Computed values

| compound | symmetry | system | functional | remark | emission linewidth at 0 K for electron capture by the 0 charge state [eV] | PL FWHM (0 K, hole capture, initial charge -1) [eV] |
|---|---|---|---|---|---|---|
| polar orthorhombic hafnium(IV) oxide | Pca2₁, #29 | substitutional Ti impurity at the Hf site, total spin moment of 0 μB in the 0 charge state and 1 μB in the -1 charge state | HISS | such values missed their lab check | 0.62 | 0.56 |